Computed values

Crystal, Symmetry, Method, Remark, Surface energy γ [J m⁻²]
zirconium dodecaboride (1 1 0) surface, Fm-3m, r2SCAN meta-GGA, perhaps lowered by a distortion, 2.6